Computed values

Q: What does PBEsol give for trigonal Lu3PBi2 (#164) ((0001) in-plane biaxial strain of -2.25%, no out-of-plane cell relaxation)?
A: The DOS within ~0.2 eV of EF is 0.265 states/eV per atom, the elastic strain energy is 13.75 meV atom⁻¹ and the average of the two in-plane principal stresses (tension taken as positive) is -3.814 GPa.

Task: estimate the optB86b-vdW result for rock-salt ZrN (Fm-3m) (+2.25% shear strain between [001] and [110]).
Answer: DOS within ~0.2 eV of EF 0.332 states/eV per atom, ⟨vF⟩ 10.07 10⁵ m/s, elastic strain energy 1.980 meV atom⁻¹ and σ_shear 2.454 GPa

Task: estimate the r2SCAN result for Cu2ZnSiS4 (Pmn21).
Answer: longest Si bond length in the first coordination shell 2.150 Å

Task: estimate the PBEsol result for rhombohedral SrReF6 (#166) (remark: doubtful: two programs disagree under PBEsol).
Answer: electron effective mass m* 4.35 m_0

Q: What does HSE06 give for wurtzite cadmium telluride (under +1.2% shear between [11-20] and [1-100])?
A: The electron effective mass m* is 0.10 m_0.
As measured, unstrained CdTe (F-43m) has an electron mass of 0.11 m_e (density-of-states).

Q: What does PBEsol+SOC give for orthorhombic Mn2HfTeO8 (#65) (spin polarization neglected)?
A: The E − EFM (FM-initialized reference) is 1010 meV per Mn atom.

Task: estimate the HISS result for monoclinic La4MoSbSe2 (#10).
Answer: net magnetization 0.14 μB/atom

Q: What does HSE06+D3 give for thiourea (CH4N2S) (#62) (under an applied pressure of 2 GPa)?
A: The longest C bond length in the first coordination shell is 1.326 Å and the relative change in volume ΔV/V0 is -12.92 %.

Q: What does HSE06 give for Bi3NbO7 (C2221)?
A: The calculated Eg (direct) is 3.184 eV.

Task: estimate the HSE06 result for tetragonal Ca3AsBrCl2 (#123).
Answer: ρ_calc 2.901 g/cm3, mean NN distance 2.881 Å, lattice parameter along the a axis 5.872 Å, cell length c 5.744 Å and avg. NN distance at the As site (6 neighbors) 2.915 Å

Task: estimate the r2SCAN result for monoclinic CoAu2CuBi2 (#12) (remark: doubtful: it includes the strain energy of another functional's geometry).
Answer: formation energy from the elements 0.15 eV per atom

Task: estimate the MACE-MPA-0 (machine-learned potential) result for monoclinic TaNb3Co4P4 (#6) (under +6.75% shear between [100] and [001]).
Answer: elastic strain energy 23.64 meV atom⁻¹ and σ_shear 8.609 GPa

Q: What does r2SCAN give for orthorhombic Na2NiO2 (#71)?
A: The lattice parameter along the a axis is 2.832 Å, the unit-cell edge length b is 4.533 Å, the cell length c is 9.440 Å, the ρ_calc is 3.745 g/cm3, the mean NN distance is 2.047 Å and the shortest Na–neighbor distance in the first coordination shell is 2.292 Å.

Task: estimate the PET-OMAD-S (machine-learned potential) result for cubic lithium nitride (#221).
Answer: formation energy from the elements -0.41 eV per atom
Measurements on Li3N (P6/mmm) find a formation enthalpy of -164 kJ/mol.

Task: estimate the HSE06 result for monoclinic LiNaBi2S4 (#10).
Answer: calculated electronic band gap 2.13 eV

Q: What does r2SCAN give for tetragonal VMnPd6 (#123) (under an applied pressure of 10 GPa)?
A: The volume is 13.9 A^3/atom.

Task: estimate the rev-vdW-DF2 result for trigonal Ge3Se2Te (#156).
Answer: G_VRH 26.63 GPa, E_VRH 65.33 GPa, C11 100.1 GPa, C12 22.58 GPa and C13 24.41 GPa

Task: estimate the mBEEF result for TaRuCo2 (I4/mmm) (-0.8% biaxial strain in the (001) plane).
Answer: DOS within ~0.2 eV of EF 0.682 states/eV per atom and ⟨vF⟩ 3.477 10⁵ m/s

Task: estimate the r2SCAN result for monoclinic Ag2ZnGa2S5 (#8) (-0.5% (001) biaxial strain).
Answer: electron effective mass m* 0.18 m_0

Q: What does MS2 give for monoclinic LaAlSe2 (#8) (under an applied pressure of 6 GPa)?
A: The median of the energy distribution of optical transitions is 3.032 eV.

Task: estimate the MACE-MPA-0 (machine-learned potential) result for Cs2UO2Br4 (C2/m).
Answer: lowest optical-branch frequency at the BZ center (negative for an imaginary mode) 21.59 cm-1

Task: estimate the r2SCAN+D3(BJ) result for monoclinic As2S3O2 (#15).
Answer: avg. NN distance at the As site (2 neighbors) 2.264 Å

Q: What does HSE06 give for tetragonal Y2Cu4As5 (#139)?
A: The DOS within ~0.4 eV of EF is 0.245 states/eV per atom.

Q: What does rVV10 give for triclinic C18H4Cl4Sb4S4 (#2)?
A: The volume is 17.2 A^3/atom.

Task: estimate the LDA result for Zr2FeAl3 (R-3m) (spins tetrahedral) (remark: doubtful).
Answer: ΔE vs. the FM-start solution 1.779 meV per Fe atom

Task: estimate the PBEsol+SOC result for Ti2Fe2Ir2SnAl (P-4m2).
Answer: net magnetization 0.13 μB/atom

Q: What does PBEsol give for Co2Ag2CuNi (C2/m)?
A: The net magnetization is 0.63 μB/atom.

Q: What does RPA@PBEsol give for cubic HfFe4Co (#216) (remark: doubtful: it includes the strain energy of another functional's geometry)?
A: The formation energy from the elements is -0.10 eV per atom.

Q: What does vdW-DF-cx give for tetragonal Ir2Co3 (#139)?
A: The calculated electronic band gap is 0.00 eV.

Task: estimate the Tersoff (force field) result for Si5C (P2/m) (-2.25% biaxial strain in the (001) plane, other dimensions held).
Answer: elastic strain energy 16.51 meV atom⁻¹ and average of the two in-plane principal stresses (tension taken as positive) -7.605 GPa

Task: estimate the r2SCAN result for orthorhombic dicobalt nitride (#60).
Answer: lattice parameter along the a axis 4.209 Å, unit-cell edge length b 5.322 Å, cell length c 4.742 Å, ρ_calc 8.246 g/cm3 and mean NN distance 1.851 Å
In the lab, Co2N (Pnnm) shows a density of 7.66 g/cm³ (X-ray density).

Task: estimate the r2SCAN result for Cs6OSe2 (P-3m1) (at 1.5 GPa).
Answer: volume 36.1 A^3/atom